Calculated properties

1. monoclinic hafnium oxide, F–Y defect pair (F_O–Y_Hf), charge -1, spin 1/2, on the O site with 3 Hf at a mean 2.08 Å, about C1 symmetry, nucleus: Hf with 7 O at 2.04 to 2.26 Å, 5.65 Å from the atom with the most spin: r2SCAN on HSE06 geometries (remark: hardly checked against measurements for such a metal; the orbital term is left out, and may be large; the isotropic part lacks core polarization) isotropic hyperfine coupling constant of ¹⁷⁷Hf 16.0 MHz, ¹⁷⁷Hf anisotropic hyperfine parameter b (A∥ = a + 2b) -0.43 MHz